First-principles data

| formula | system | method | remark | core-level O 1s binding-energy shift (relative to its element's mean in the defect-free film) [eV] |
|---|---|---|---|---|
| amorphous InGaZnO4 of low density (4.75 g/cm³) | O atom (neighbours Ga at 1.81 Å (which has 3 O), Ga at 1.91 Å (4 O), In at 2.22 Å (5 O); 3.14 Å from the defect) at an O vacancy (charge +2; the missing O was bonded to 1 In and 1 Ga; nearest metals In at 2.4 Å, Ga at 2.5 Å, In at 3.0 Å, Ga at 3.3 Å and Zn at 3.3 Å) | HSE06 ΔSCF on r2SCAN geometries | not checked against measurements; a learned potential made the glass; includes a lasting rearrangement of the glass; without the cell's charged background, about 0.2 eV higher per unit of positive charge | 1.21 |